ordered Ga0.5Al0.5N (P3m1, no. 156) by DFT-LDA -> unit cell dimension a 3.125 Å, cell parameter along the c axis 10.11 Å, D_calc 4.844 g cm⁻³, average nearest-neighbour interatomic distance 1.899 Å, minimum distance between any two atoms 1.886 Å
beta-gallium sesquioxide, (100) facet, 18.2 Å thick by DFT-LDA -> calculated direct gap Eg,dir 1.892 eV [expt.: bulk Ga2O3 (β, C2/m): smallest direct gap 4.9 eV (ARPES)]
Ag2GeS3 (Cmc21, no. 36), (010) facet, 3.5 Å thick by HSE06@PBE -> ionization potential (IP) 6.27 eV
ordered Ga0.25Al0.75N (P-43m, no. 215) by PET-OMat-S (machine-learned potential) -> cell volume per atom 10.9 A^3/atom
GeHf2O6 (C222), N substituting for O (next to 2 Hf), 4.17% N by GGA-PBE -> unit cell dimension a 6.045 Å, unit-cell edge length b 10.11 Å, cell parameter along the c axis 6.573 Å, doped-site bond distance d_avg, averaged over the 2 nearest neighbours 2.033 Å, relative change in mean atomic volume 0.631 %
MoBiN3 (P4mm, no. 99), ultrathin sheet, 2-layer by DFT-LDA -> energy of cleavage 3.23 J/m^2
pseudobrookite-type magnesium dititanate, (001) facet, 10.1 Å thick by HSE06 hybrid DFT -> electron affinity (EA) 3.35 eV
ZrHfCN (P4/mmm, no. 123), Ti-on-Hf substitution, substituted fraction x = 1/8 by GGA-PBE -> substitutional energy 0.59 eV